| Formula | Symmetry | System | Functional | Remark | Result |
|---|---|---|---|---|---|
| YAG (Y3Al5O12) | Ia-3d | Cr on Al's site, on the 16a site with 6 O neighbours at a mean 1.92 Å | r2SCAN with HSE06 band edges | less sure for a partly filled d or f shell; the carriers may be the host's own; a charge may not be stable; the host's gap may be too narrow; this method missed its lab check | transition level above valence band (0/-1) 6.09 eV; transition level below conduction band (0/-1) 0.17 eV |
| GaAs | - | N-Si pair (N_As–Si_Ga), lowest formation energy configuration for each q | HSE06 | the pair may not be bound | transition level above valence band (+1/-1) 1.16 eV; pressure coefficient of the transition level's height above the valence band (+1/-1) 23 meV/GPa; pressure coefficient of the transition level's depth below the conduction band (+1/-1) 95 meV/GPa |
| Ge4Se3S | P-1 | Sn on Se's site, an ordered alloy, on the 2i site with 3 Ge neighbours at a mean 2.57 Å | r2SCAN+rVV10 with HSE06 band edges | a charge may not be stable | transition level above valence band (+4/+2) 0.21 eV; transition level below conduction band (+4/+2) 1.24 eV; transition level above valence band (+2/0) 0.27 eV; transition level below conduction band (+2/0) 1.18 eV |
| GaAl7N8 | Cm | Pb on Al's site, an ordered alloy, on the 2a site with 4 N neighbours at a mean 1.90 Å | G0W0 from r2SCAN + r2SCAN relaxation energies | spin-orbit coupling matters here, and is left out; the host's gap may be too narrow; not converged with the cell's size; not checked against measurements | transition level above valence band (+1/0) 3.60 eV; transition level above valence band (0/-1) 3.83 eV |
| orthorhombic YF3 | Pnma | C substituting for Y (C_Y) | r2SCAN with HSE06 band edges | an unsure finite-size correction; the host's gap may be too narrow; this method missed its lab check | transition level above valence band (-2/-3) 6.96 eV; transition level below conduction band (-2/-3) 3.30 eV; transition level above valence band (-3/-4) 8.22 eV; transition level below conduction band (-3/-4) 2.04 eV; transition level above valence band (-4/-5) 8.59 eV; transition level below conduction band (-4/-5) 1.66 eV |
| HfZrO4 | Pc | Sb on Hf's site, net spin 0 μB at charge +1 and 1 μB at charge 0 | DD-r2SCAN | one charge is never the lowest (negative U) | transition level above valence band (+1/0) 4.05 eV; transition level below conduction band (+1/0) 2.28 eV |
| N dopant at the O site of amorphous Ga-Zn-O with cation ratio Ga:Zn = 1:1 | - | O site originally coordinated by two Ga at 1.86 and 1.87 Å and one Zn at 1.93 Å | HSE06 | a learned potential made the glass; not checked against measurements, and a related check on crystals missed; one site in one model | transition level above valence band (+1/-1) 1.45 eV |
| HfO2 | Pca21 | Mg on Hf's site, net spin 0 μB at charge 0 and 1 μB at charge -1 | HSE06 | one charge is never the lowest (negative U) | transition level above valence band (0/-1) 1.70 eV; transition level below conduction band (0/-1) 4.38 eV |